First-principles data

formula	symmetry	method	result
YbRe2O8	P-3m1	r2SCAN+rVV10	mean Bader charge on ytterbium atoms 1.95 e; mean Bader charge on rhenium atoms 2.91 e; mean Bader charge on oxygen atoms -0.97 e
trigonal CsRbNaSb	P-3m1, no. 164	r2SCAN+rVV10	mean Bader charge on cesium atoms 0.62 e; mean Bader charge on rubidium atoms 0.68 e; mean Bader charge on sodium atoms 0.75 e; mean Bader charge on antimony atoms -2.05 e
monoclinic Tl2InPaSe4	P2/m, no. 10	r2SCAN+rVV10	Pa–Se nearest-neighbor distance 2.81 angstrom; In–Se nearest-neighbor distance 2.94 angstrom; Tl–Se nearest-neighbor distance 3.23 angstrom
trigonal TiP2H8Br6	P-3m1, no. 164	r2SCAN+rVV10 shifted to the HSE06 gap	refractive index in the long-wavelength limit 2.07; electronic part of the relative permittivity (ε_el) 4.28; real refractive index (589 nm) 2.24; long-wavelength refractive-index anisotropy 0.023; birefringence at a wavelength of 589 nm 0.018; Abbe number (ν_d) 5.9
tetragonal La2PdZn4Ge3	P-4m2, no. 115	DFT-r2SCAN	mean interband ε″ (800–2500 nm) 26
orthorhombic Mg3Zn6Ga5	Pmmn, no. 59	DFT-r2SCAN	calculated bandgap 0.00 eV
LaMn6Sn4Ge2	P6/mmm	r2SCAN with spin–orbit coupling	anisotropy constant K -0.90 MJ/m³; magnetic anisotropy energy (MAE) -0.24 meV per magnetic atom; spin magnetization μ₀M 1.02 T
tetragonal Ca5Rh2Ag	I4/mcm, no. 140	DFT-r2SCAN	plasma frequency ω_p 2.33 eV; Fermi velocity v_F (rms) 3.39 ×10⁵ m/s; ρ_0 × λ 32.9 ×10⁻¹⁶ Ω m²; plasma frequency along the direction where it is lowest 2.32 eV; largest principal value of ω_p 2.35 eV; ρλ product along the best axis 31.1 ×10⁻¹⁶ Ω m²
K2P2S6	Immm	r2SCAN+rVV10 shifted to the HSE06 gap	calculated absorption edge offset above E_g 0.28 eV; threshold energy for direct absorption of 10 per micrometer 3.57 eV; optical absorption coefficient for vertical transitions at a wavelength of 589 nm 0.00 per μm; ideal solar cell efficiency for a 0.5 μm thick absorber with direct absorption only 6.1 %
HfZr3Sn2N2	P3m1	DFT-r2SCAN	imaginary part of the interband dielectric function at 3 eV 13; imaginary part of the interband dielectric function at 5 eV 7.9
rhombohedral potassium lutetium sulfide	R-3m, no. 166	DFT-r2SCAN	B/G ratio 1.49; compressional wave velocity 4.49 km s⁻¹; S-wave velocity V_S 2.67 km s⁻¹; Debye velocity 2.96 km s⁻¹; Debye temperature T_D 303 K; κ_L,min 0.65 W m⁻¹ K⁻¹
monoclinic CsGdMo2O8	P2/c, no. 13	DFT-r2SCAN	stiffness coefficient c11 48.5 GPa; stiffness coefficient c12 29.9 GPa; stiffness coefficient c13 18.3 GPa; stiffness coefficient c22 101 GPa; stiffness coefficient c23 29.0 GPa; stiffness coefficient c33 61.8 GPa
orthorhombic YRh2Zn3	Cmcm, no. 63	DFT-r2SCAN	Rh–Zn nearest-neighbor distance 2.51 angstrom; Y–Rh nearest-neighbor distance 2.94 angstrom
monoclinic C11H13N5NiOS4	P2_1, no. 4	r2SCAN+rVV10	volume per atom 11.0 Å³/atom
tetragonal SrNiRhP2	I-4m2, no. 119	DFT-r2SCAN	Ni–P nearest-neighbor distance 2.30 angstrom; Rh–P nearest-neighbor distance 2.30 angstrom; Sr–P nearest-neighbor distance 3.25 angstrom
AgMn6(P3O10)(P2O7)2	P21/m	r2SCAN+U	ΔE_f -2.38 eV/atom
tetragonal Cs3OsCl7	P4/mbm, no. 127	r2SCAN+rVV10	mean Os spin moment together with the spin it induces in its surroundings 2 μB
tetragonal Cs2CuF5	P4/mmm, no. 123	DFT-r2SCAN	electron effective mass along [001] 1.0 mₑ
Zr4InSiC2	P-6m2	DFT-r2SCAN	average volume of zirconium atoms by Bader partitioning 14.0 Å^3; average volume of indium atoms by Bader partitioning 29.1 Å^3; average volume of silicon atoms by Bader partitioning 24.1 Å^3; average volume of carbon atoms by Bader partitioning 14.7 Å^3
monoclinic Rb2Tl3AgBr6	C2/m, no. 12	r2SCAN+rVV10	calculated E_g (direct) 2.85 eV; calculated E_g^SOC 2.59 eV
tetragonal Sr2Pd3Ga4Ge	P-4m2, no. 115	DFT-r2SCAN	N_4d(E_F) of Sr in states/(eV·Sr atom) 0.49; N_4d(E_F) of Pd in states/(eV·Pd atom) 0.24; N_4s(E_F) of Ga in states/(eV·Ga atom) 0.065; N_4p(E_F) of Ga in states/(eV·Ga atom) 0.55; N_4s(E_F) of Ge in states/(eV·Ge atom) 0.073; N_4p(E_F) of Ge in states/(eV·Ge atom) 0.25
Zn3AsICl2	Pm	r2SCAN+rVV10	electron effective mass m_e* along the b direction 0.22 mₑ; electron effective mass at 2° from the normal to the bc plane 0.23 mₑ; m_e* at 2° from c 0.30 mₑ
BaSr2InN	P4/mmm	r2SCAN+rVV10	Sr quadrupolar coupling constant C_Q (absolute value) 157 MHz; position of the highest-frequency peak in the strontium NQR spectrum 26.1 MHz; electric field gradient (EFG) V_zz at indium nuclei -11.2 ×10²¹ V/m²; quadrupole asymmetry parameter for indium 0.90; In quadrupolar coupling constant C_Q (absolute value) 208 MHz; position of the highest-frequency peak in the indium NQR spectrum 32.3 MHz
rhombohedral CuMnIn4S8	R3m, no. 160	DFT-HSE06	calculated bandgap 0.00 eV
chrysoberyl (beryllium aluminate)	-	DFT-r2SCAN	n(Al 3p) per atom summed over filled states 0.7; VBM-referenced center of mass of the occupied Al 3p partial DOS -3.59 eV; n(O 2p) per atom summed over filled states 5.1; VBM-referenced center of mass of the occupied O 2p partial DOS -2.55 eV
orthorhombic NbCoNiPt	Pmmm, no. 47	DFT-r2SCAN	g(E_F) 0.31 per eV per atom
monoclinic Rb3Sc2ThTe6	C2/m, no. 12	r2SCAN+rVV10	volume per atom 35.1 Å³/atom
monoclinic Ta3Nb6W	P2_1/m, no. 11	DFT-r2SCAN	density of states at the Fermi energy including spin-orbit interaction 1.18 per eV per atom; spin-orbit-corrected cohesive energy E_coh 6.83 eV/atom
trigonal GeSiO4	P3_121, no. 152	DFT-r2SCAN	mean Bader charge on germanium atoms 2.61 e; mean Bader charge on silicon atoms 3.35 e; mean Bader charge on oxygen atoms -1.49 e
6H-perovskite Ba3TmRu2O9	-	r2SCAN shifted to the HSE06 gap	index of refraction at 589 nm for light polarized perpendicular to the c-axis 2.07; index of refraction along c at a wavelength of 589 nm 2.92
RbNaLiBr3	C2/m	r2SCAN+rVV10	m_e* 0.40 mₑ
monoclinic Y3Pd3Ga	C2/m, no. 12	DFT-r2SCAN	n(Y 4d) per atom summed over filled states 1.9; E_F-referenced center of mass of the occupied Y 4d partial DOS -2.20 eV; n(Pd 4d) per atom summed over filled states 9.3; E_F-referenced center of mass of the occupied Pd 4d partial DOS -3.43 eV; n(Ga 4s) per atom summed over filled states 1.2; E_F-referenced center of mass of the occupied Ga 4s partial DOS -6.74 eV